{"formula": "ZrAl₂BaO₆", "sg": "R32, #155", "case": "6 GPa", "xc": "HSE", "calculated band gap [eV]": 4.61}
{"formula": "MoWO₆", "sg": "Amm2, #38", "case": "biaxial ε∥ = +1.5%, (001) plane", "xc": "rev-vdW-DF2", "energy relative to the unstrained structure [meV/atom]": 7.413, "mean in-plane stress σ∥ (positive = tensile) [GPa]": 6.406}
{"formula": "GaInAs₂", "sg": "P6₃mc, #186", "case": "2 GPa", "xc": "GGA-PBEsol", "calculated band gap [eV]": 0.00, "measured": "Ga0.5In0.5As (alloy): band gap 0.8 eV (polycrystal, 100 K, direct, n = 5e16 to 2.5e18 cm-3, photoconductivity)"}
{"formula": "Mg4SnSiO8", "sg": "F-43m", "xc": "optB88-vdW", "remark": "doubtful", "harmonic average of the effective mass of holes over crystal directions [mₑ]": 3.663}
{"formula": "ScZnInO4", "sg": "R3m", "case": "+3% shear strain between [0001] and [1-100]", "xc": "GGA-PBE", "mean NN distance [Å]": 2.054, "distance from oxygen to the closest atom in its first coordination shell [Å]": 1.985, "longest center-to-vertex distance in the O coordination polyhedron [Å]": 2.267}
{"formula": "Al₄P₂AsSb", "sg": "Cm, #8", "xc": "DFT-LDA", "harmonic average of the effective mass of holes over crystal directions [mₑ]": 0.259}
{"formula": "TaP", "sg": "P-62m", "xc": "PET-MAD-S 1.6 (machine-learned potential)", "volume [A^3/atom]": 18.0}
{"formula": "NbSi3C2Ge2", "sg": "Amm2", "xc": "PET-OMat-S (machine-learned potential)", "remark": "doubtful: it relaxed to a cell whose proportions differ from the given one's by over 8%", "lowest zone-center optical phonon frequency (negative if imaginary) [cm^-1]": -162.2}